First-principles data

Calculations on hafnium monosilicide (HfSi) [Cmcm] with PET-OMAD-S (machine-learned potential) yield a G_VRH of 79.80 GPa, a VRH Young's modulus of 201.7 GPa, a VRH Poisson's ratio of 0.264, a longitudinal acoustic velocity (polycrystalline average) of 4.924 km s⁻¹, a vt (polycrystal) of 2.788 km s⁻¹ and an elastic-constant Debye temperature TD of 361.1 K. With rVV10, we obtain for Al₂IBr [C2/m] a G_VRH of 7.99 GPa, a VRH Young's modulus of 20.70 GPa and a VRH Poisson's ratio of 0.296. With PBEsol, we obtain for Na4Au2PBi [Amm2] a G_VRH of 14.50 GPa, a VRH Young's modulus of 37.43 GPa, a VRH Poisson's ratio of 0.291, a longitudinal acoustic velocity (polycrystalline average) of 2.792 km s⁻¹ and a vt (polycrystal) of 1.516 km s⁻¹. With MACE-MPA-0 (machine-learned potential), we obtain for In₂Au₂Sn [P-3m1] a G_VRH of 6.85 GPa, a VRH Young's modulus of 19.58 GPa, an elastic constant C11 of 60.35 GPa, an elastic constant C12 of 42.58 GPa, an elastic constant C13 of 40.34 GPa and an elastic constant C33 of 48.55 GPa. Calculations on lithium gallium sulfide (LiGaS₂) [I-42d] with PET-MAD-S 1.6 (machine-learned potential) yield a G_VRH of 23.54 GPa, a VRH Young's modulus of 60.42 GPa, an elastic constant C11 of 66.29 GPa, an elastic constant C12 of 30.52 GPa, an elastic constant C13 of 39.88 GPa and an elastic constant C33 of 66.47 GPa. Calculations on Mn2FeGa [P4/mmm] with MACE-MPA-0 (machine-learned potential) yield a G_VRH of 55.37 GPa, a VRH Young's modulus of 145.9 GPa, an elastic constant C11 of 209.8 GPa, an elastic constant C12 of 67.37 GPa, an elastic constant C13 of 125.7 GPa and an elastic constant C33 of 142.2 GPa. With SevenNet-l3i5 (machine-learned potential), we obtain for Rh₂CuAl [P4/mmm] a G_VRH of 75.62 GPa, a VRH Young's modulus of 199.0 GPa, an elastic constant C11 of 318.3 GPa, an elastic constant C12 of 85.86 GPa, an elastic constant C13 of 153.6 GPa and an elastic constant C33 of 208.8 GPa. Calculations on Ca₂GaSn [P4/mmm] with PET-OMat-S (machine-learned potential) yield a G_VRH of 19.32 GPa, a VRH Young's modulus of 49.14 GPa, an elastic constant C11 of 69.68 GPa, an elastic constant C12 of 7.18 GPa, an elastic constant C13 of 29.57 GPa and an elastic constant C33 of 50.86 GPa. With PET-OMat-S (machine-learned potential), we obtain for Sc₂AuIn [P4/mmm] a G_VRH of 35.25 GPa, a VRH Young's modulus of 92.04 GPa, an elastic constant C11 of 110.9 GPa, an elastic constant C12 of 60.48 GPa, an elastic constant C13 of 66.51 GPa and an elastic constant C33 of 101.7 GPa. Calculations on Ga₃Al₂PSb₄ [R3m] with PET-OMAD-S (machine-learned potential) yield a G_VRH of 28.06 GPa, a VRH Young's modulus of 71.54 GPa, an elastic constant C11 of 93.67 GPa, an elastic constant C12 of 33.13 GPa, an elastic constant C13 of 28.86 GPa and an elastic constant C33 of 107.7 GPa. With PBEsol, we obtain for La₆CoO₁₂ [R-3] a G_VRH of 40.61 GPa, a VRH Young's modulus of 110.0 GPa, an elastic constant C11 of 183.4 GPa, an elastic constant C12 of 110.9 GPa, an elastic constant C13 of 87.34 GPa and an elastic constant C33 of 193.7 GPa. Calculations on KScGeBr3Cl3 [P1] with PET-MAD-S 1.6 (machine-learned potential) yield a G_VRH of 5.06 GPa, a VRH Young's modulus of 13.60 GPa, a VRH Poisson's ratio of 0.344, a longitudinal acoustic velocity (polycrystalline average) of 2.705 km s⁻¹, a vt (polycrystal) of 1.319 km s⁻¹ and an elastic-constant Debye temperature TD of 139.1 K.